r²SCAN+rVV10 gives La4Te7 [P-42m] an interband ε2 (0.5 eV) of 3.9, an interband ε2 (0.75 eV) of 1.1, an interband ε2 (1 eV) of 0.63, an interband ε2 (1.25 eV) of 0.64, an interband ε2 (1.5 eV) of 0.95 and an interband ε2 (2 eV) of 2.7.
DFT (r2SCAN) gives CaNi3Ga2 [P6/mmm] an interband ε2 (3 eV) of 5.4 and an interband ε2 (5 eV) of 6.0.